monoclinic CaLaPdGe$_{2}$ (space group #12) by DFT-r2SCAN => Bader partial charge averaged over Ca sites 1.38 e, Bader partial charge averaged over La sites 1.57 e, Bader partial charge averaged over Pd sites -0.96 e, Bader partial charge averaged over Ge sites -0.99 e
monoclinic C$_{8}$H$_{8}$CuN$_{10}$O$_{4}$ (space group #14) by r²SCAN+rVV10 => Bader partial charge averaged over Cu sites 1.24 e, Bader partial charge averaged over C sites 0.91 e, Bader partial charge averaged over O sites -0.52 e, Bader partial charge averaged over N sites -0.83 e, Bader partial charge averaged over H sites 0.23 e